Calculated properties

compound & symmetry & method & lowest optical phonon at the zone centre (negative if imaginary) [cm⁻¹] \\
\hline
tetragonal Ga$_{4}$MoRh$_{5}$ & No. 123 & PET-OMAD-S (machine-learned potential) & 58.09 \\